Computed values

r²SCAN+rVV10 gives Ir2HgTe (P-6m2) a crystal density of 15.33 g/cc, an E$_{compound}$ − E$_{competing}$ phases of 404 meV atom⁻¹, an E$_{coh}$ per atom of 4.33 eV atom⁻¹ and an electronic density of states at the Fermi level N(E$_{F}$) of 0.46 per eV per atom.
r²SCAN+rVV10 predicts that RhTe$_{2}$Tl (P-3m1) has a crystal density of 8.69 g/cc, an E$_{compound}$ − E$_{competing}$ phases of 2 meV atom⁻¹, an E$_{coh}$ per atom of 3.70 eV atom⁻¹ and an electronic density of states at the Fermi level N(E$_{F}$) of 0.28 per eV per atom.
r²SCAN predicts that 2H-MoSe$_{2}$ (P6$_{3}$/mmc) has a crystal density of 6.47 g/cc, an E$_{compound}$ − E$_{competing}$ phases of -243 meV atom⁻¹ and an E$_{coh}$ per atom of 4.31 eV atom⁻¹. When MoSe2 (P63/mmc) is measured, the density is 6.9 g/cm³ (hexagonal, 298 K) and the cohesive energy is 4.55 eV per atom (heats of formation).
r²SCAN gives AsKNa$_{2}$ (Fm-3m) a crystal density of 2.70 g/cc, an E$_{compound}$ − E$_{competing}$ phases of 19 meV atom⁻¹ and an E$_{coh}$ per atom of 1.98 eV atom⁻¹.